In4Al2NSbAs4 [Pm], +1.5% uniaxial strain along [100] by r2SCAN+SOC -> energy relative to the unstrained cell 1.376 meV/atom, uniaxial stress, positive in tension 1.198 GPa
RbMoSO$_{6}$ [P312, #149] by MACE-MPA-0 (machine-learned potential) -> volume 14.9 Å³/atom